PET-OMat-S (machine-learned potential) predicts that HfTiMo₂N₄ (space group C2/m) (remark: without LO-TO splitting) has a highest-frequency Γ mode without LO–TO splitting of 570 cm⁻¹.

MS-B86bl predicts that the neutral point defect Hᵢ in Ti₂Si₃ (space group Fmmm) (30-atom cell, Si-rich) (remark: doubtful: it includes the strain energy of another functional's geometry) has a defect formation enthalpy ΔHf of 0.7 eV.

r²SCAN gives the (100) facet of YNbSi (space group I4/mmm) (7.9 Å film) a calculated band gap Eg of 0.0 eV.

r²SCAN gives the point defect Cd_Pd (11-fold site) in ZrPd₆Si₄ (space group P6̄m2) (1 in 36) a near-Fermi-level density of states (DOS, window half-width ≈ 0.4 eV) of 0.370 states/eV per atom.

r²SCAN predicts that the point defect Ag_Ca in Ca₂Ir₃O₈ (space group R3̄m) (1 in 4) has a cell parameter a of 6.262 Å, a lattice parameter c of 15.14 Å, an average bond length at the dopant site (6 nearest neighbors) of 2.457 Å and a change in average atomic volume of 0.121 %.

PBEsol predicts that Pd5Te (space group C2/m) has a near-Fermi-level density of states (DOS, window half-width ≈ 0.4 eV) of 0.632 states/eV per atom.

HSE06 gives the (100) facet of In₂AlAsSb₂ (space group I4̄m2) (4.4 Å film) a surface energy γ of 0.4 J m⁻².

rVV10 gives a two-dimensional structure of Ta₂MoS₅Se (space group Cm) (1 layer) (remark: doubtful) an E_vac − EF of 5.9 eV.

mBEEF predicts that the (100) surface of ScGeO (space group P4/nmm) (5.5 Å film) (remark: doubtful: it includes the strain energy of another functional's geometry) has a surface energy γ of 1.1 J m⁻².

r²SCAN+SOC predicts that the point defect Hf_Nb (site 1 of 2) in Nb₃CN₂ (space group R32) (1 in 24) has a near-Fermi-level density of states (DOS, window half-width ≈ 0.4 eV) of 0.353 states/eV per atom.

r²SCAN gives the neutral point defect V_O (site 5 of 8) in HfNbTi₂O₈ (space group Pmm2) (24-atom cell, from the pure elements) a defect formation enthalpy ΔHf of 5.8 eV.

DD-RSH-CAM predicts that the neutral point defect Hᵢ in Na₃Ca₃AlSb₄ (space group P6₃mc) (44-atom cell) has a calculated largest gap near EF of 0.796 eV and a largest local magnetic moment (spin contribution) of 0.064 μB.

HSE06 predicts that Na substituting for Li (site 2 of 2) in Li2LaYTe4 (space group P2/m) (1 in 8) has a calculated largest gap near EF of 1.678 eV and a calculated energy gap between occupied and unoccupied states of 1.678 eV.

r²SCAN gives LaPd₂Sb₂ (space group Cmme) a near-Fermi-level density of states (DOS, window half-width ≈ 0.4 eV) of 0.385 states/eV per atom.

MACE-MPA-0 (machine-learned potential) predicts that Cs₂K₂Na₄TeSe₃ (space group Pm) has a formation energy from the elements of -1.1 eV atom⁻¹.

r²SCAN predicts that the point defect Re_Si (site 1 of 2) in 4H-SiC (1 in 16) has a substitutional energy of 4.9 eV.

PBEsol+SOC predicts that the point defect Ga_Ta in B-Ta₂O₅ (12.5% Ga) has a total magnetic moment per cell of 2 μB, a largest local magnetic moment (spin contribution) of 0.636 μB and a max. abs. orbital moment on a single atom of 0.011 μB.

SevenNet-l3i5+D3(BJ) (machine-learned potential) predicts that the neutral point defect V_Hf (site 4 of 4) in Hf₄TiS₄Se₆ (space group P3m1) (45-atom cell, from the pure elements) has a defect formation enthalpy ΔHf of 7.6 eV.

r²SCAN predicts that Ru₄Co₃NiAl₈ (space group I4/mmm) has a near-Fermi-level density of states (DOS, window half-width ≈ 0.4 eV) of 0.425 states/eV per atom and an enthalpy of mixing ΔH_mix from the P4/mmm end members RuCoAl₂ and RuNiAl₂ of -5.121 meV atom⁻¹.

PBEsol gives a (101̄0) thin film of SnAs (about 10 Å thick, with Sb for the outermost As) an avg. NN distance rNN of 2.837 Å, a thickness between the outermost atoms of 9.722 Å and a substituent–host nearest-neighbor distance in the film of 2.994 Å.

PBEsol gives Mn4Fe3NiGe4 (space group Imm2) a volume per atom of 12 Å³/atom.

PBEsol predicts that the point defect Al_Si (5-fold site) in Y₂NbIr₄Si₃ (space group P4̄m2) (1 in 12) has a near-Fermi-level density of states (DOS, window half-width ≈ 0.4 eV) of 0.562 states/eV per atom.

r²SCAN-L gives Y₃Sb₂Te (space group P3̄m1) a near-Fermi-level density of states (DOS, window half-width ≈ 0.2 eV) of 0.322 states/eV per atom.

MACE-MPA-0 (machine-learned potential) gives a neutral Ga interstitial in TiGa (space group P-1) (32-atom cell, Ti-rich) a defect formation enthalpy ΔHf of 2.1 eV.